When CeSe2Br2 (P-1) is calculated with HSE06, the calculated smallest direct gap is 1.51 eV and the calculated band-gap energy (incl. SOC) is 1.39 eV.